DFT results

## NpOSe in P4/nmm, species: Se
DFT (r2SCAN) results
reaction energy for release of solid selenium: 0.98 eV per Se atom
first-step mass loss due to Se release: 5.9 %